Q: What does ωB97X-D3(BJ) give for gaseous Zn(NMe2)⁺ (triplet, cation of: (dimethylamido)zinc)?
A: The ZPVE is 2.179 eV.

Task: estimate the HSE06-D3(BJ)//r2SCAN+rVV10 result for the etch step (*Si)2(*SiCl)SiCl + H2O(g) + H2O(g) → (*Si)2(*SiCl)Si(OH) + HCl(g) + H2O(g) (H2O replacing Cl, with a second H2O as the proton's relay) on Cl/Si(100)-(2×1) with Cl-Si-Si-Cl dimers (simulation cell of 1.18 nm²) (remark: r2SCAN+rVV10 missed its lab check on barriers).
Answer: forward barrier from the adsorbed state 0.29 eV, E(TS) − E(separated reactants) -0.14 eV, ΔE‡_rev (adsorbed products → TS) 0.40 eV and overall activation energy (maximum energy rise from any state to any later state, desorption included) 0.76 eV

Task: estimate the CCSD(T) with measured sublimation enthalpies result for the reaction IrCp(CO)2(g) + 15/2 H2(g) → Ir(s) + 2 CO(g) + 5 CH4(g).
Answer: Δ_rH(298 K) -4.38 eV

Task: estimate the rev-vdW-DF2 result for SiHI2* dissociation into SiHI* and I* on the Si-terminated C49-TiSi2(021) surface (a < c < b) (remark: this method missed its lab check; the surface itself rearranges; the saddle has no imaginary mode on a rigid slab).
Answer: transition-state energy relative to the adsorbed reactant 0.09 eV

Task: estimate the HISS result for S on O's site in InGaZnO4 (P2/m) (with its cations ordered, on the O site with 1 Ga + 3 In neighbours at a mean 2.15 Å, net spin 1 μB at charge +1 and 0 μB at charge 0, in a metastable form at charge +1) (remark: one charge is never the lowest (negative U); such values missed their lab check).
Answer: relaxation energy in charge state +1, from the equilibrium geometry of charge state 0 0.85 eV, Huang–Rhys S of the final charge state +1 after a vertical transition at the geometry of charge state 0 28, effective phonon energy at charge +1, +1/0 configuration coordinate 25 meV, relaxation energy in charge state 0, from the equilibrium geometry of charge state +1 1.17 eV, Huang–Rhys S of the final charge state 0 after a vertical transition at the geometry of charge state +1 35 and effective phonon energy at charge 0, +1/0 configuration coordinate 29 meV

Task: estimate the ωB97M-V//ωB97X-D3(BJ) result for the gas-phase dissociation GeMe3(OCH2CF3)⁺ → GeMe3 + OCH2CF3⁺ (rearranged) (remark: not checked against measurements).
Answer: reaction energy for dissociation at 0 K 2.71 eV

Q: What does r2SCAN meta-GGA give for an In atom (neighbours O at 2.14, 2.14, 2.15, 2.20, 2.24 and 2.41 Å; nearest metal In at 3.34 Å) in non-crystalline In2O3 (quenched, defect-free, sample ID 4) (remark: not checked against measurements; a learned potential made the glass)?
A: The ΔE_B(In 1s, initial state) with respect to the pristine-film In average is -0.12 eV.

Q: What does ωB97X-D3(BJ) give for gaseous Rh(MeCp)(C4H6) (name: (butadiene)(methylcyclopentadienyl)rhodium)?
A: The shortest Rh–C bond length (central atom to ligand) is 2.090 angstrom, the longest Rh–C distance from the central atom to a ligand is 2.264 angstrom and the C4H6-Rh-MeCp angle is 175 degrees.